BaY2Te4 [C2/m] was studied in r2SCAN+rVV10, where its magnetic moment per atom equals 0.00 μB per atom.
Within LAK, Ba4SiP4 [#218] is found to have a volume per atom of 31.8 Å³ per atom.
Within r2SCAN meta-GGA, BaFeTe3 [Cmcm] is found to have a volume per atom of 35.5 Å³ per atom.
MnFeTe2 [#51] was studied in HSE06 hybrid DFT, where its calculated Eg^dir equals 1.15 eV.
BeMn2F6 [#15] was studied in r2SCAN+U, where its compression modulus equals 63 GPa.
KMoO2 [#166] was studied in r2SCAN+U, where its modulus of rigidity equals 57 GPa and its Young's modulus (Y) equals 146 GPa.
Bi12NiO20 [#197] was studied in HSE06 hybrid DFT, where its heat of formation equals -1.05 eV atom⁻¹.
Within r2SCAN+U, AgCo(SeO3)2 [#14] is found to have a modulus of rigidity of 37 GPa and a Young's modulus (Y) of 95 GPa.
SiP2N4S [#7] was studied in r2SCAN+rVV10, where its mass per unit volume equals 2.88 g/cm3, its decomposition energy (negative if stable) equals 42 meV/atom and its crystal binding energy relative to isolated atoms equals 4.90 eV atom⁻¹.
Experimentally, LaF3 (P-3c1) has a band gap of 10.0 eV (approximate value). Within r2SCAN meta-GGA, lanthanum trifluoride [#62] is found to have a calculated bandgap energy of 7.22 eV.
Within r2SCAN meta-GGA, the (111) surface of Si3B22C4 [Cm] (remark: may be polar) is found to have a specific surface energy of 2.61 J/m².
The (201) surface plane of lithium magnesium phosphate [#62] was studied in r2SCAN meta-GGA (remark: may be polar), where its specific surface energy equals 1.16 J/m².